Calculated properties

Crystal, Symmetry, System, Theory, Remark, Result
Ni6In2BiSb, "Pmm2, No. 25", +1% biaxial strain in the (100) plane, r2SCAN, -, "density of states within about 0.2 eV of the Fermi level 0.562 states/eV per atom; energy relative to the unstrained cell 1.815 meV/atom; mean in-plane stress, positive in tension 1.784 GPa"
Fe2Co3Ni3, "P-4m2, No. 115", -, PBE, -, density of states within about 0.2 eV of the Fermi level 0.778 states/eV per atom; spin polarisation near the Fermi level -57.13 %; largest spin moment on one atom 2.759 μB
MnSnBi, "Fmmm, No. 69", "-2.25% biaxial strain in the (010) plane, other dimensions held", LDA, -, "density of states within about 0.2 eV of the Fermi level 0.592 states/eV per atom; spin polarisation near the Fermi level -4.92 %; largest spin moment on one atom 3.127 μB; energy relative to the unstrained cell 10.96 meV/atom; mean in-plane stress, positive in tension -3.848 GPa"
titanium(III) fluoride (TiF3), -, "freestanding sheet, -2% biaxial strain in its plane", PBEsol, doubtful: two programs disagree under PBEsol, density of states within about 0.2 eV of the Fermi level 0.991 states/eV per atom
LaAu3SiAl, P2/m, on the lattice of LaAu3GaAl, r2SCAN, -, density of states within about 0.2 eV of the Fermi level 0.355 states/eV per atom
Ca3Al, Fm-3m, -, PBEsol, -, density of states within about 0.2 eV of the Fermi level 0.728 states/eV per atom; mean Fermi velocity 3.880 10⁵ m/s; shear modulus (Hill average) 15.94 GPa; Young's modulus (Hill average) 40.22 GPa; elastic constant C11 37.58 GPa; elastic constant C12 23.37 GPa
Ge2SbGaTe5, "P3m1, No. 156", +1.5% biaxial strain in the (0001) plane, rev-vdW-DF2, doubtful, density of states within about 0.2 eV of the Fermi level 0.268 states/eV per atom
eta2-AlCu, -, "+2.4% biaxial strain in the (001) plane, other dimensions held", LDA, -, "density of states within about 0.2 eV of the Fermi level 0.213 states/eV per atom; energy relative to the unstrained cell 14.95 meV/atom; mean in-plane stress, positive in tension 7.141 GPa"
Zr2NiAuIn, "Cmmm, No. 65", -, revPBE, -, density of states within about 0.2 eV of the Fermi level 0.625 states/eV per atom
HfVMo2, "P2/m, No. 10", -, r2SCAN, -, density of states within about 0.2 eV of the Fermi level 1.050 states/eV per atom; mean Fermi velocity 4.041 10⁵ m/s
L12 Cu3Al, -, -, r2SCAN, -, density of states within about 0.2 eV of the Fermi level 0.290 states/eV per atom; mean Fermi velocity 10.75 10⁵ m/s; energy relative to the Pmmm structure -32.31 meV/atom
PbGe2C, "P3m1, No. 156", at 2 GPa, LDA, -, density of states within about 0.2 eV of the Fermi level 0.452 states/eV per atom